Simulation summary

- cubic MgCd₃Te₄ [P4̄3m, cubic], point defect Na_Cd: the study of a defect (r2SCAN+rVV10, against HSE06's band edges, with one trapped carrier's self-interaction removed) defect formation energy at mid-gap under the most favorable growth conditions 0.55 eV
- tetragonal LaVO4 [I41/amd], Ru on V's site: the study of a defect (r2SCAN, against HSE06's band edges) defect formation energy at mid-gap under the most favorable growth conditions 0.75 eV
- orthorhombic TiSnO₄ [Cmmm, orthorhombic], point defect Pt_Ti: the study of a defect (r2SCAN, against HSE06's band edges) defect formation energy at mid-gap under the most favorable growth conditions 0.53 eV
- Ca6Ge2O [P21/c], interstitial N: the study of a defect (r2SCAN, against HSE06's band edges) defect formation energy at mid-gap under the most favorable growth conditions -1.00 eV, formation energy of the interstitial with the Fermi level at midgap, referenced to the pure element -3.72 eV
- monoclinic Zn₃TeSe₂ [Cc, monoclinic], point defect Hᵢ: the study of a defect (r2SCAN+rVV10, against HSE06's band edges) defect formation energy at mid-gap under the most favorable growth conditions 2.18 eV
- In₂Te₅(I), point defect Gaᵢ: the study of a defect (r2SCAN+rVV10, against HSE06's band edges) defect formation energy at mid-gap under the most favorable growth conditions 1.72 eV, formation energy of the interstitial with the Fermi level at midgap, referenced to the pure element 0.76 eV
- hexagonal BaSn₃O₄ [P6̄2c, hexagonal], point defect Cuᵢ: the study of a defect (r2SCAN, against HSE06's band edges) defect formation energy at mid-gap under the most favorable growth conditions 1.51 eV, formation energy of the interstitial with the Fermi level at midgap, referenced to the pure element 1.51 eV
- orthorhombic Ba₂AsS₃I [Pnma, orthorhombic], point defect V_Ba: the study of a defect (r2SCAN+rVV10, against HSE06's band edges, with one trapped carrier's self-interaction removed) defect formation energy at mid-gap under the most favorable growth conditions 0.77 eV